{"compound": "Hf₃S₂Se₂Te₂", "space_group": "P3m1", "system": "-0.75% (0001) biaxial strain", "method": "r2SCAN+D3(BJ)", "cell volume per atom [Å3/atom]": 25.7}